PBEsol predicts that Sn migration in bulk Cu (remark: the same calculation in r2SCAN missed its lab check) has a relative energy of substitutional Sn, referenced to the most stable Sn state there of 0.00 eV and an E(Sn_Cu + V_Cu pair) − E(most stable Sn state there) of 0.91 eV.